Simulation summary

HfTi$_2$VO$_8$ (space group #8); r2SCAN; mean atomic volume 12.5 Å3/atom
HfZrMo$_4$ (space group #216), at 15 GPa; MACE-MPA-0 (machine-learned potential); mean atomic volume 17.0 Å3/atom
InGa$_4$AlP$_6$ (space group #8), +1% biaxial strain in the (100) plane; PBEsol; mean atomic volume 21.3 Å3/atom
CsCl-type AuLi; PET-OMat-S (machine-learned potential); mean atomic volume 15.3 Å3/atom